DFT results

Formula, Case, Theory, Remark, Result
Cl-terminated Si(100)-(2×1) (one Cl per dimer atom), "F atom (in F2S, which has no bond to the surface; bonded to S; one of 2 alike) of reacted SF4 (split into F2S (with no bond to the surface) and 2 × F (on Si)), surface coverage 0.85 nm⁻²", r²SCAN ΔSCF on r²SCAN+rVV10 geometries, "its lab check passed, but had no case like this; other products may be lower; less sure, as electrons probably drifted into a level that the hole pulls down", "core-level F 1s binding energy (from the vacuum level of the adsorbate-free surface, calibrated to one measured line) 692.00 eV"
amorphous HfO₂ surface with F at an areal density of 6.7 atoms/nm², "surface F atom (bonded to Hf; accepting an H bond from Br; 1.5 Å below the adsorbate-free surface's top heavy atom) beside intact adsorbed HBr, surface coverage 0.84 nm⁻²", r²SCAN ΔSCF on r²SCAN+rVV10 geometries, "its lab check passed, but had no case like this; one small patch, and a learned potential made the glass; the surface is metastable, as it has a lower form; at best metastable, as a reacted form is lower; a bond of the surface opens", "core-level F 1s binding energy (from the vacuum level of the adsorbate-free surface, calibrated to one measured line) 691.46 eV"
a-HfO₂/a-InGa₃Zn₂O₈ stack, added F atom (bonded to 2 Hf at 2.13 to 2.19 Å with an angle of 102°; 0.9 Å into the amorphous HfO2 from the interface) at an O vacancy with added 2 F (charge 0; 0.3 Å into the amorphous HfO2 from the interface) in a stack, r²SCAN ΔSCF on HSE06 geometries, atoms' shifts narrowly missed their lab check; one small model of the interface, "core-level F 1s binding energy (on a scale that puts the mean O 1s line of the amorphous HfO2 at 531 eV, calibrated to one measured line of each element) 685.51 eV"